Simulation summary

Task: estimate the HSEsol result for substitutional manganese on the lead site (Mn$_{\mathrm{Pb}}$) in cubic antiperovskite Ca$_{3}$PbO (substituted fraction x = 1/8) (remark: doubtful).
Answer: M$_{tot}$ per cell 5 μ_B